Task: estimate the r2SCAN meta-GGA result for NaErS2 in #166.
Answer: root-mean-square displacement of Na along one axis at 0 K 0.071 Å, root-mean-square displacement of Er along one axis at 0 K 0.034 Å and root-mean-square displacement of S along one axis at 0 K 0.050 Å

Task: estimate the r²SCAN+U result for Ca2MnZrO6 in #14 (T = 600 K).
Answer: lattice thermal conductivity along the a axis 3.3 W m-1 K-1, κL along b 3.1 W m-1 K-1 and κph ∥ c 3.2 W m-1 K-1

Task: estimate the r2SCAN meta-GGA result for CaPd3In2 in P63/mmc.
Answer: averaged Ca self-IFC 72 N/m, averaged Pd self-IFC 83 N/m and averaged In self-IFC 115 N/m

Q: What does r2SCAN meta-GGA give for Ba(PF6)F in #2?
A: The centre of the most intense infrared absorption band is 824 cm⁻¹, the infrared intensity IIR of the strongest IR-active phonon is 727 km/mol, the infrared intensity sum is 2866 km/mol and the highest infrared-active longitudinal optical mode frequency is 915 cm⁻¹.

Task: estimate the r2SCAN meta-GGA result for Ta4Rh5Sb5 in #82 (T = 300 K).
Answer: frequency ω at which the normalized cumulative κL of 100 nm grains reaches 50% 65 cm⁻¹ and frequency ω at which the normalized cumulative κL of 100 nm grains reaches 90% 154 cm⁻¹

Task: estimate the r2SCAN meta-GGA result for BaNb2F12 in P1.
Answer: high-frequency dielectric constant ε∞ 2.20, ionic permittivity 4.26, optical refractive index 1.48, birefringence magnitude 0.025, reflectance R (hν < Eg) 0.038 and electronic dipole polarizability 16.8 Å³ per formula unit

Task: estimate the r2SCAN meta-GGA result for B2AsP in #122.
Answer: percent change in lattice parameter a per 1% change in volume 0.34 and % change in c per 1% change in cell volume 0.33

Q: What does r2SCAN meta-GGA give for ZnRuSbO6 in #102 (T = 300 K)?
A: The frequency at 50% cumulative lattice thermal conductivity is 77 cm⁻¹ and the frequency at 90% cumulative lattice thermal conductivity is 181 cm⁻¹.

Task: estimate the r2SCAN meta-GGA result for Sr2InGaO5 in Cmc21 (remark: signs depend on the cell's orientation).
Answer: piezoelectric matrix element d15 (strain-charge form) 5.1 pC/N, piezoelectric matrix element d24 (strain-charge form) -4.0 pC/N, piezoelectric matrix element d31 (strain-charge form) 0.4 pC/N, piezoelectric matrix element d32 (strain-charge form) -4.4 pC/N and piezoelectric matrix element d33 (strain-charge form) 7.8 pC/N

Task: estimate the HSE06 + SOC result for positive charge carriers (holes) in Ga4AsP3 in #215.
Answer: Seebeck coefficient α for a doping density of 1e+18/cm³ at 600 K 592 μV/K, Seebeck coefficient α for a doping density of 1e+19/cm³ at 600 K 395 μV/K, Seebeck coefficient α for a doping density of 1e+20/cm³ at 600 K 214 μV/K and Seebeck coefficient α for a doping density of 1e+21/cm³ at 600 K 80 μV/K

Task: estimate the r2SCAN meta-GGA result for TlH2PO3 in Pna21.
Answer: maximum phonon wavenumber 2853 cm⁻¹, highest zone-center longitudinal optical phonon frequency 2853 cm⁻¹, centroid of the phonon DOS 709 cm⁻¹, Debye temp. (from avg. phonon frequency) 1360 K, widest phononic band gap 1142 cm⁻¹ and phonon zero-point energy EZP 131.8 meV/atom

Task: estimate the r2SCAN meta-GGA result for the N 1s XPS peak of sinoite (disilicon dinitride oxide) (reference: TiN, in space group 225).
Answer: electron binding energy with the valence band edge Ev taken as zero 396.10 eV, BE shift -1.07 eV, core-level binding energy shift due to initial-state effects -3.28 eV and final-state screening contribution to the chemical shift 2.21 eV

Task: estimate the r2SCAN meta-GGA result for K2PdS2 in Immm (at 600 K).
Answer: frequency ω at which the normalized cumulative κL of 100 nm grains reaches 50% 72 cm⁻¹ and frequency ω at which the normalized cumulative κL of 100 nm grains reaches 90% 149 cm⁻¹

Task: estimate the r2SCAN meta-GGA result for PdPtS2 in Pmna (at 600 K).
Answer: 100 × F_cubic/F_harmonic at classical thermal displacements 21, percent of heat-carrying phonon scattering due to four-phonon processes 23 and coherence contribution to lattice thermal conductivity in percent 1

Q: What does r²SCAN + SOC give for electrons as charge carriers in CaTe2O5 in #14?
A: The Seebeck coefficient α for a doping density of 1e+18/cm³ at 600 K is -604 μV/K, the Seebeck coefficient α for a doping density of 1e+19/cm³ at 600 K is -407 μV/K, the Seebeck coefficient α for a doping density of 1e+20/cm³ at 600 K is -219 μV/K and the Seebeck coefficient α for a doping density of 1e+21/cm³ at 600 K is -80 μV/K.

Q: What does r²SCAN and HSE06 give for Gd3Y13O24 in #5?
A: The high-frequency dielectric constant ε∞ is 3.54, the ionic permittivity is 9.26, the optical refractive index is 1.88, the birefringence magnitude is 0.001, the reflectance R (hν < Eg) is 0.094 and the electronic dipole polarizability is 66.1 Å³ per formula unit.